HSE06 hybrid DFT run on Sc2S3 (Fddd) (remark: doubtful) finished: electron band mass = 0.45 m_0